{"formula": "lanthanum ruthenium gallium boride (LaRu2Ga2B)", "sg": "P4/mmm", "xc": "PBEsol", "DOS near E_F (about ±0.2 eV) [states/eV per atom]": 0.278, "G_Hill [GPa]": 103.4, "E_VRH [GPa]": 252.7, "elastic stiffness constant C11 [GPa]": 359.7, "elastic stiffness constant C12 [GPa]": 89.69, "elastic stiffness constant C13 [GPa]": 59.56}